unsupported (0001) nanosheet of 7 cation layers taken from the wurtzite polymorph of ZnO (P6_3mc), 2×2 cell, with 2 × (OH⁻ added on the positive face and H⁺ added on the negative face), doped with 1 Be for Zn per 36 Å² cell, dopants in the middle layers by LDA on r²SCAN+rVV10 geometries (remark: not checked against measurements) → solution energy (taking up wurtzite BeO and giving off wurtzite ZnO) 0.864 eV per Be
free-standing (101) slab of tetragonal (P42/nmc) ZrO<sub>2</sub> with 6 cation layers, indexed on a 3.6 × 3.6 × 5.2 Å cell, bare, doped with 1 Be for Zr and 1 O vacancy per 45 Å² cell, dopants in the second cation layer by PBEsol on r²SCAN+rVV10 geometries (remark: not checked against measurements; the doped film is only metastable) → solution energy (taking up wurtzite BeO and giving off monoclinic ZrO2) 1.461 eV per Be, change on doping in the vacuum-level step (face near the dopants minus far face) -0.85 eV
freestanding (100)-oriented Hf<sub>0.5</sub>Zr<sub>0.5</sub>O<sub>2</sub> thin film 6 cation layers thick, cut from the ferroelectric orthorhombic Pca2_1 phase, polar axis c, Hf and Zr in alternate planes, 1×2 cell, bare, doped with 1 Be for Hf and 1 O vacancy per 51 Å² cell, dopants in the second cation layer at the face with the lower vacuum level before doping by r²SCAN+rVV10 (remark: not checked against measurements; the doped film is only metastable) → solution energy (taking up wurtzite BeO and giving off monoclinic HfO2) 1.510 eV per Be, change on doping in the vacuum-level step (face with the higher vacuum level before doping minus face with the lower vacuum level before doping) -0.26 eV